Calculated properties

LDA gives wurtzite AlN with 33.3% Y on the cation sublattice ((0001) film at -1% biaxial strain, one quasi-random Al32Y16N48 cell, uniform polarization reversal through the layered hexagonal structure) (remark: not checked against measurements) an activation barrier for ferroelectric switching of 364.7 meV per formula unit and a ΔE between final and initial polarization states, E_final − E_initial, with dopants kept on their original sites of 1.5 meV per formula unit.

LAK on r2SCAN geometries gives Zn2SnO4 (P4122) with Ce at 3.12% of the Zn positions and a dopant density of 7.7×10^20 cm^-3 (periodic array of neutral dopants, site beside 4 O, at the undoped r2SCAN lattice, no spin-orbit coupling) (remark: not checked against measurements; the relaxation didn't fully converge; the Fermi level is uncertain) a Fermi energy E_F above the conduction-band minimum (CBM) of 0.917 eV.

optB86b-vdW on r2SCAN geometries predicts that indium diffusion by exchange with a vacancy in TaSi2 (tantalum disilicide) (#180) (on Si's site, paired with a vacancy of Si) (remark: not checked against measurements; activation energies built on it missed their lab check) has a migration barrier within the (001) plane of 0.90 eV, an upper bound on the barrier to 3D long-range migration, E_m of 0.99 eV and a maximum saddle-point energy of the dopant-moving jumps, with the lowest dopant–vacancy pair as zero of 0.63 eV.

LDA gives B3-type AlN with cation-site occupancies of 16.7% Ca and 16.7% Ge (stress-free, one quasi-random Al32Ca8Ge8N48 cell) (remark: not checked against measurements) an energy relative to the wurtzite phase of 50.1 meV per formula unit.

LDA predicts that SrZrO3 (perovskite, 8 f.u.) with Al-for-Zr substitution (×1) and interstitial H (×1) (lowest arrangement found, stress-free, space group P1, pseudocubic axes a ≤ b ≤ c) (remark: not checked against measurements) has a cell length a of 3.988 Å, a lattice parameter b of 4.024 Å, a cell parameter along the c axis of 4.056 Å, a V_f.u. of 65.09 Å³, a mean octahedron–anion–octahedron bond angle of 158.2 degrees and a maximum lattice angle deviation from 90° of 0.2 degrees.

RPBE//rev-vdW-DF2 gives the reaction Ti(C6H6)2* → Ti(C6H6)* + C6H6* on Si-terminated C54-TiSi2(111) precovered with 7.7 CH3 per nm² (1.82 nm² cell) (remark: the surface itself rearranges; the reactant is unbound in this method, so this means little) a barrier height from the adsorbed reactant to the transition state of 1.96 eV.

r²SCAN predicts that a Ga atom (bonded to 4 O; 3.85 Å from the defect) at an O vacancy (charge 0; the missing O was bonded to 1 In and 2 Ga; nearest metals Ga at 1.3 Å, Ga at 1.8 Å, In at 2.4 Å, Ga at 3.3 Å and Ga at 3.6 Å) in amorphous In-Ga-O with In:Ga = 1:5 (remark: such values missed their lab check; a learned potential made the glass) has a ⁷¹Ga quadrupolar coupling constant C_Q of -16.9 MHz and an EFG asymmetry parameter η of 0.40.

r²SCAN predicts that Cr on Si's site at the C core of the basal 30° Shockley partial in SiC (P63mc) (4H polytype, Burgers vector 1/3⟨1-100⟩, line along ⟨11-20⟩, glide plane (0001), core structure: glide set, with its core atoms paired along the line, one defect per 12.3 Å of line) (remark: not checked against measurements) has a 0/-1 charge-state transition energy at the dislocation core, referenced to the bulk valence band edge of 1.39 eV and a charge transition level ε(0/-1) in the bulk, relative to the VBM of 2.19 eV.

ωB97M-V/SMD//B3LYP-D4 gives aqueous Si–Si hydrolysis of the silicon model cluster Si(OH)3–SiH(SiH3)2 (3 further explicit waters, in pure water, associative path) (remark: this method missed its lab check) a gas-phase electronic term ΔE‡_gas of the Gibbs energy of activation at 25 °C of 26.6 kJ/mol, an implicit solvation contribution to the free energy barrier at 25 °C of -1.1 kJ/mol, a ZPE correction to the activation free energy at 25 °C of 10.7 kJ/mol, a thermal enthalpy component of the free energy barrier at 25 °C of -5.1 kJ/mol and an entropic contribution (−TΔS‡) to the Gibbs free energy of activation at 25 °C of 54.5 kJ/mol.

r²SCAN gives Ag diffusion along the coincident-site Cu(111)/TaN(0001) heterointerface (N-terminated, WC-type TaN) (matched at 4:3 surface cells, rotated by 30°, TaN strained by -0.6% and -0.6%) (remark: this method missed its lab check; an idealized interface) a vacancy-mediated migration barrier of substitutional Ag on Cu sites along [-101], as an Ag–vacancy pair of 0.90 eV and a vacancy-mediated migration barrier of substitutional Ag on Cu sites along [1-21], as an Ag–vacancy pair of 0.90 eV.

harmonic transition-state theory on rev-vdW-DF2 predicts that the splitting of surface-bound SiH2I2 into surface-bound SiHI2 and H on the Co/Si-terminated (100) face of CoSi already carrying 5.1 adsorbed iodine atoms per square nanometer (1.17 nm² cell) (remark: this method missed its lab check on clean surfaces' barriers; the layer rearranges into a higher form than its reference, and a lower one may exist; the search may have missed a lower arrangement of the layer) has a log10(k_rev/s⁻¹) at 300 °C, per site at unit coverages of 11.4.

r²SCAN gives cleavage through a sheet of Au on Mo sites in the (100) plane of Mo (Im-3m) (2.52 Au per nm² or 1 per 4 primitive cells of the plane, neutral cell, cut between atomic planes 1.58 Å apart) (remark: r2SCAN probably overstates the clean faces' magnetism) a decohesion stress at 0.25 Å opening without atomic relaxation of 25.2 GPa, a decohesion stress at 0.45 Å opening without atomic relaxation of 34.3 GPa, a decohesion stress at 0.65 Å opening without atomic relaxation of 36.8 GPa, a decohesion stress at 0.9 Å opening without atomic relaxation of 34.3 GPa, a decohesion stress at 1.4 Å opening without atomic relaxation of 24.7 GPa and a decohesion stress at 2.2 Å opening without atomic relaxation of 11.0 GPa.